* α-quartz SiO2 in P3221, Al on Si's site next to Zr on Si's site, net spin 2 μB at charge +1 and 1 μB at charge 0, in a metastable form at charge 0: DD-r2SCAN (remark: it has rearranged away from the named sites; the same atoms are lower as another defect; one vibration describes it poorly; such values missed their lab check) dimensionless Huang–Rhys coupling constant S for the defect relaxing in charge state +1 from its charge 0 geometry 47, effective vibrational quantum ħΩ at charge +1 along the generalized coordinate Q between charge states +1 and 0 32 meV, dimensionless Huang–Rhys coupling constant S for the defect relaxing in charge state 0 from its charge +1 geometry 73, effective vibrational quantum ħΩ at charge 0 along the generalized coordinate Q between charge states +1 and 0 34 meV